Calculated properties

[LDA] calcium dioxide, (001) surface slab, ~14 Å thick, outermost Ca replaced by Sr: CBM depth below vacuum = 1.56 eV
[PBEsol] Sc3Zn2Ga (P-3m1), neutral N interstitial (N_{i}), supercell size: 36 atoms, reference: pure elements: E_form = -1.98 eV
[LDA] Y2CI2 (R-3m), two-dimensional (2D) nanosheet, 1 monolayer: reciprocal of the direction-averaged inverse hole effective mass = 0.320 m₀
[r²SCAN] In6PSb5 (C2): average volume per atom = 33.4 Å^3/atom
[N12] Cu2HgSnS3Se (Cm), I substituting for Se, 1 in 4: substitution energy E_sub = 0.99 eV
[MACE-MPA-0 (machine-learned potential)] Pt2NiCu9 (P-3m1), Ga at the Pt position (GaPt), site fraction 1/6: substitution energy E_sub = 0.09 eV
[r2SCAN+SOC] SrPt4ZnSb (P-1), neutral Pt interstitial, 42-atom cell, from the pure elements (remark: doubtful: it includes the strain energy of another functional's geometry): E_form = 2.38 eV
[rMGGAC] β-cristobalite silicon(IV) oxide (I-42d), Ir at the Si position (IrSi), doped with 25% iridium: total magnetic moment per cell = 1 Bohr magnetons, largest atomic spin magnetic moment = 0.685 Bohr magnetons
[rVV10] BaSbSe2F (P21/c) (remark: without LO-TO splitting): highest optical phonon frequency at Γ = 294 cm-1
[OFR2] BaSrLa2CoTe2O12 (R3): largest atomic spin magnetic moment = 2.605 Bohr magnetons
[HSE06] wurtz-stannite AgCd2GaS4, Ge at the S position (GeS) (site 1 of 3), site fraction 1/16: computed energy gap between occupied and unoccupied states = 1.183 eV
[r2SCAN+rVV10] WPt6Cu (P4/mmm), Ag at the Cu position (AgCu), site fraction 1/4: average DOS within approximately ±0.4 eV of the Fermi level = 0.657 states/eV per atom
[optPBE-vdW] InAl3P3Sb (R3m), (11-20) surface plane, 10.1 Å slab: E_vac − E_VBM = 5.17 eV
[r²SCAN] Sr5CaO6 (C2/m), Y at the Sr position (YSr) (site 2 of 3), doped with 20% yttrium: lattice constant a = 6.180 angstrom, lattice constant b = 10.68 angstrom, lattice constant c = 6.128 angstrom, average distance from the dopant site to its 6 nearest neighbors = 2.368 angstrom, relative change in volume per atom = -4.140 %
[r2SCAN+rVV10] Ni2V2O7 (C2/c) (remark: not the ground state): ΔH_f = -2.06 eV atom⁻¹
[HSEsol] TaMoSi2C4 (P3m1), W at the Mo position (WMo), site fraction 1/4: average DOS within approximately ±0.4 eV of the Fermi level = 0.249 states/eV per atom
[PBEsol] molybdenum mononitride (P3m1), Fe at the Mo position (FeMo), site fraction 1/18: average DOS within approximately ±0.4 eV of the Fermi level = 0.522 states/eV per atom, near-E_F spin polarization = -7.75 %, total magnetic moment per cell = 2.803 Bohr magnetons, largest atomic spin magnetic moment = 2.729 Bohr magnetons
[HSE06] MAX-phase Ti2GaC: average DOS within approximately ±0.4 eV of the Fermi level = 0.262 states/eV per atom
[r²SCAN] TaNb2Mo5 (I4/mmm): lattice constant a = 4.527 angstrom, lattice constant c = 12.81 angstrom, ρ = 10.71 g cm⁻³, average nearest-neighbor distance = 2.766 angstrom, smallest interatomic separation = 2.763 angstrom
[r2SCAN+SOC] Mg3PtAu2 (P4/mmm), (110) surface plane, 4.5 Å slab: vacuum work function = 3.86 eV
[N12] YAlGeO5 (Pbam), F at the O position (FO) (next to 2 Ge), site fraction 1/20 (remark: doubtful: it includes the strain energy of another functional's geometry): substitution energy E_sub = 1.55 eV
[r²SCAN] Ca2PdAu3In2 (P3m1), Na at the Ca position (NaCa) (14-fold site), site fraction 1/8: average DOS within approximately ±0.4 eV of the Fermi level = 0.416 states/eV per atom
[PBEsol] Ti4CuAl5 (P3m1): average DOS within approximately ±0.4 eV of the Fermi level = 0.767 states/eV per atom
[r2SCAN+rVV10+SOC] ZrBi (P213), (001) surface plane, 11.5 Å slab: vacuum work function = 3.99 eV